crystal & case & theory & remark & result \\
\hline
initially bare Cu(111), after adsorbing 1.5 I per nm² & 0.66 nm² cell & r2SCAN+rVV10 & - & mean Bader charge before the modification (surface Cu bonded to 1 I of the added atoms) -0.03 e; mean Bader charge after the modification (surface Cu bonded to 1 I of the added atoms) 0.06 e; mean length of the intact back bonds to Cu before the modification (surface Cu bonded to 1 I of the added atoms) 2.513 Å; mean length of the intact back bonds to Cu after the modification (surface Cu bonded to 1 I of the added atoms) 2.533 Å \\
anatase TiO$_2$ co-doped with 1 Al substituting for Ti and 1 interstitial Li per 16 formula units & lowest-energy config. found, stress σ = 0 & r2SCAN+rVV10 & this method missed its lab check; the rutile cell can't hold a distortion that may lower it; these methods wrongly put other TiO2 phases below rutile & energy relative to the rutile phase -13.7 meV per formula unit \\
the gas-phase reaction MoH6 + NH3 → MoH5(NH2) + H2 & - & PBE0-D3(BJ) & - & magnitude of the transition state's imaginary frequency 1037 cm-1; N-H distance in the transition state (breaking bond) 1.460 Å; Mo-H distance in the transition state (breaking bond) 1.760 Å; H-H distance in the transition state (forming bond) 1.004 Å; Mo-N distance in the transition state (forming bond) 2.088 Å \\
polar orthorhombic (Pca21) HfO2 with In on 12.5% of the cation sites and compensating vacancies on 3.12% of the O sites & stress-free, one quasi-random Hf28In4O62 cell, single domain, axis 1 the long one and 3 along the polarization as counted from fluorite & r2SCAN & not checked against measurements & elastic constant C44 82 GPa; elastic constant C55 71 GPa; elastic constant C66 108 GPa \\